At the r2SCAN meta-GGA level, monoclinic HfNb2TiC4 (P2/m) shows an e-ph coupling constant of 0.633 and an electronic mean free path ℓ at 300 K of 4.804 nm. At the DFT-LDA level, cubic WMnMoAl (F-43m) shows a density of states within about 0.2 eV of the Fermi energy of 1.064 states/eV per atom, a Fermi velocity averaged over the Fermi surface of 2.556 10⁵ m/s, an electron spin polarization in an energy window around EF of -20.80 % and a largest on-site spin moment of 1.243 Bohr magnetons.